DFT results

Al3In5AsPSb6 (space group Pm)
functional: RPBE
remark: doubtful: it includes the strain energy of another functional's geometry
mixing energy relative to In5Al3As2Sb6 and In5Al3P2Sb6 in the Pm structure: 1.871 meV per atom